DFT results

| Crystal | Space group | Case | Method | Result |
|---|---|---|---|---|
| CuMnTi2F11 | C2/m, monoclinic | - | r2SCAN | magnetic moment 0.33 μB/atom |
| TiRuBi | P-62m | at 2 GPa | LAK | DOS within ~0.2 eV of E_F 0.759 states/eV per atom |